Crystal; Symmetry; Case; Theory; Remark; Result
non-crystalline In-Ga oxide of metal composition In:Ga = 1:5; -; "In atom (with a share of the trapped electrons; neighbours O at 2.09, 2.21, 2.27 and 2.51 Å; nearest metal In at 2.77 Å; 4.6 Å from the defect) at interstitial H (charge -1; as a hydroxyl; nearest metals Ga at 2.4 Å, Ga at 2.7 Å, In at 2.7 Å, Ga at 2.9 Å and Ga at 3.6 Å)"; LAK ΔSCF on r²SCAN geometries; "not checked against measurements; a learned potential made the glass; metals trap two of the electrons, and in HSE06 such forms are almost never as stable as charge +1; includes a lasting rearrangement of the glass; without the cell's charged background, about 0.2 eV higher per unit of positive charge"; In 3d BE shift vs. mean In BE of the defect-free film -0.42 eV
amorphous InGaZnO₄ generated with a cooling rate of 3 K/ps; -; "Ga atom (neighbours O at 1.90, 1.93, 1.94, 1.98 and 1.98 Å; H at 2.11 Å; nearest metal Ga at 2.98 Å; 2.11 Å from the defect) at interstitial H (charge 0; as H on metal; nearest metals Zn at 1.7 Å, Ga at 2.1 Å, Ga at 2.6 Å, In at 2.9 Å and In at 3.3 Å)"; HSE06 on r²SCAN geometries; "a learned potential made the glass; the structure isn't a minimum in HSE06; this method's Ga and In couplings were 30 to 70% too small in two measured radicals; the isotropic part lacks core polarization; this form is never the stable one in HSE06"; "⁶⁹Ga isotropic HFC constant -80.1 MHz; smallest-magnitude ⁶⁹Ga A-tensor principal value -68.7 MHz; ⁶⁹Ga hyperfine coupling Ayy (intermediate-magnitude principal value) -85.5 MHz; ⁶⁹Ga hyperfine principal value (largest in magnitude) -86.1 MHz"
hydrogenated silicon nitride glass (SiN:H, H atomic fraction 20%) represented by Si₄₄N₆₂H₂₆; -; reaction Si-H + NH3 → Si-NH2 + H2 of one molecule with one Si-H bond, at one typical bond of length 1.48 Å, where the Si under attack is bound to H at 1.48 Å and three N at 1.73, 1.74 and 1.81 Å, and the departing H to 1 Si; rev-vdW-DF2 on r²SCAN+rVV10 geometries; "barely checked against measurements; the glass is a bond-switching model; probably about 0.2 eV too low, to judge by coupled cluster on molecules"; ETS − E(lowest state of the molecule beside the bond) 1.86 eV
hydroxylated m-HfO₂(-111) with 2.3 terminal and 2.3 bridging OH groups per nm²; -; "reaction O-MoO2Cl* + H2O → O-MoO2(OH)* + HCl (co-reactant's ligand exchange; following O-H* + MoO2Cl2 → O-MoO2Cl* + HCl; the grafted Mo is bonded to two O of the surface), periodic surface cell, 1.31 nm²"; HSE06-D3(BJ)//r²SCAN+rVV10; not checked against measurements; "ΔE_ads before reaction (negative if bound) -1.38 eV; overall reaction energy, from separated reactants to separated products 0.34 eV; pre-desorption reaction energy, from separated reactants to adsorbed products 0.03 eV; E_des of the gaseous product 0.31 eV"
(10-10)-oriented Ni₂Al₃ surface; P-3m1, No. 164; outer planes as cut: Al/AlNi/AlNi/Al at depths of 0.0/1.2/2.3/3.5 Å, axes: 4.0 × 4.0 × 4.9 Å; RPBE//rev-vdW-DF2; not checked against measurements; workfunction 3.85 eV
clean Cu(111) surface; -; "W atom (in C5O5W; bonded to 5 C, and to 3 Cu of the surface) of reacted W(CO)6 (split into C5O5W (on Cu) and CO (on Cu)), areal coverage of 1.14 per square nanometer"; r²SCAN ΔSCF on r²SCAN+rVV10 geometries; "its lab check passed, but had no case like this; its calibration, in a metal, may not carry over; other products may be lower; less sure for a transition metal in a compound"; binding energy Eb of the tungsten 4f7/2 level with respect to the Fermi energy after calibration to one experimental line 31.21 eV
interstitial H near the interface of Si₀.₅Ge₀.₅ on Si(001) with the Si₀.₅Ge₀.₅ coherently strained; -; 4.2 Å into Si₀.₅Ge₀.₅ from interface 1, Si coordination 2 (charge +1) and 1 (charge -1); HSE; "one site in one model; this method missed its lab check"; "Fermi level position above the Si₀.₅Ge₀.₅ VBM where the stable charge state changes between +1 and -1 0.25 eV; E_CBM(Si₀.₅Ge₀.₅) − ε(+1/-1) 0.48 eV; E(+1/-1) − EV, with EV of Si 0.77 eV; E_CBM(Si) − ε(+1/-1) 0.36 eV"
the aqueous equilibrium [Fe(C2H7NO)(H2O)5]³⁺ + C2H7NO ⇌ [Fe(C2H8NO)2(OH)2(H2O)2]³⁺ + H2O; -; ligand, in any protonation state: ethanolamine; r²SCAN-D4/SMD//B3LYP-D4 with 12 explicit outer waters; "the same calculation in ωB97M-V/SMD missed its lab check; the method's mean absolute error on like measurements is 1.9 log units"; base-10 logarithm of the binding constant K at 25 °C 5.1